First-principles data

| Crystal | Symmetry | Functional | Result | measured |
|---|---|---|---|---|
| tetragonal Pt (platinum) | I4/mmm | DFT (r2SCAN) | ħω_p (intraband, unscreened) 6.06 eV; unscreened plasma energy (minimum over polarisation directions) 5.93 eV; quasi-static Q_LSPR (−ε_1/ε_2) at 633 nm 0.88; total solar absorptance of an opaque surface 22 %; daylight transmittance of a 10 nm film 16 %; width of the energy range where the principal components of Re ε differ in sign 0.00 eV | Pt (fcc, Fm-3m): plasma energy 5.15 eV (optical) |
| Y2Ni2Cu | Immm | DFT (r2SCAN) | ħω_p (intraband, unscreened) 3.49 eV; unscreened plasma energy (minimum over polarisation directions) 2.74 eV; lowest volume plasmon energy E_p 12.90 eV; quasi-static Q_LSPR (−ε_1/ε_2) at 633 nm 0.01; total solar absorptance of an opaque surface 40 %; daylight transmittance of a 10 nm film 22 % | - |
| orthorhombic Hf₂TiIrAu₂Al₃ | Amm2 | DFT (r2SCAN) | ħω_p (intraband, unscreened) 2.74 eV; unscreened plasma energy (minimum over polarisation directions) 2.10 eV; lowest volume plasmon energy E_p 16.10 eV; total solar absorptance of an opaque surface 46 %; daylight transmittance of a 10 nm film 25 %; width of the energy range where the principal components of Re ε differ in sign 0.00 eV | - |
| tetragonal Ca₂IrCu₃Ge₄ | P4̄m2 | DFT (r2SCAN) | ħω_p (intraband, unscreened) 5.27 eV; unscreened plasma energy (minimum over polarisation directions) 3.15 eV; lowest volume plasmon energy E_p 15.31 eV; quasi-static Q_LSPR (−ε_1/ε_2) at 633 nm 1.0; total solar absorptance of an opaque surface 34 %; daylight transmittance of a 10 nm film 42 % | - |
| tetragonal Mg₈Zn | I4/mmm | DFT (r2SCAN) | ħω_p (intraband, unscreened) 7.77 eV; unscreened plasma energy (minimum over polarisation directions) 7.66 eV; lowest volume plasmon energy E_p 11.06 eV; quasi-static Q_LSPR (−ε_1/ε_2) at 633 nm 3.5; total solar absorptance of an opaque surface 9 %; daylight transmittance of a 10 nm film 23 % | - |
| tetragonal LaIrP | I4₁md | DFT (r2SCAN) | ħω_p (intraband, unscreened) 3.17 eV; unscreened plasma energy (minimum over polarisation directions) 2.88 eV; lowest volume plasmon energy E_p 14.73 eV; total solar absorptance of an opaque surface 51 %; daylight transmittance of a 10 nm film 27 %; width of the energy range where the principal components of Re ε differ in sign 0.00 eV | - |
| cubic MnCoPtGa | F4̄3m | DFT (r2SCAN) | ħω_p (intraband, unscreened) 5.64 eV; lowest volume plasmon energy E_p 14.85 eV; total solar absorptance of an opaque surface 48 %; daylight transmittance of a 10 nm film 24 %; avg. Im ε_inter for λ from 800 to 2500 nm 8.5 | - |
| Sc6ZnP2Se3 | C2/m | DFT (r2SCAN) | ħω_p (intraband, unscreened) 2.42 eV; unscreened plasma energy (minimum over polarisation directions) 2.05 eV; lowest volume plasmon energy E_p 17.65 eV; total solar absorptance of an opaque surface 55 %; daylight transmittance of a 10 nm film 52 %; width of the energy range where the principal components of Re ε differ in sign 0.00 eV | - |